Calculated properties

Compound; Symmetry; System; Functional; Remark; Volume [Å^3/atom]
Sc₄O₃S₃; No. 10; at 16 GPa; r²SCAN; doubtful: the cell's symmetry or starting geometry may have kept it from a lower structure; 13.6
intermetallic RuIr₃Sn₄; No. 146; -; PET-OMat-S (machine-learned potential); -; 17.8
CdHg2; P6/mmm; -; WC; -; 23.0
calcium tantalum palladium phosphide (CaTaPd₄P₄); No. 12; -; r²SCAN; -; 16.7